Calculated properties

bare Ru(0001), surface Ru atom (bonded to H and 9 Ru; level with the adsorbate-free surface's top heavy atom; one of 2 alike) beside reacted MeSH (split into CH3S (on Ru) and H (on Ru)), coverage 0.99 per nm² / r²SCAN ΔSCF on r²SCAN+rVV10 geometries (remark: its lab check passed, but had no case like this; other products may be lower) / Ru 3d5/2 core-level binding energy relative to E_F (calibrated against one experimental peak): 279.68 eV / Ru 3d5/2 relative binding energy (substrate line set to zero): -0.31 eV / initial-state component of the Ru 3d5/2 binding energy shift with respect to the substrate line: -0.24 eV / final-state contribution to the Ru 3d5/2 core-level shift relative to the substrate peak: -0.07 eV